YbCuSb (P63mc): calculated and measured properties

Lattice constant c. Calculations give 7.22 Å with GGA-PBEsol. In the lab it is 7.995 Å (GaGeLi type).

Lattice constant a. Calculations give 4.456 Å with GGA-PBEsol. Measurements give 4.452 Å (GaGeLi type).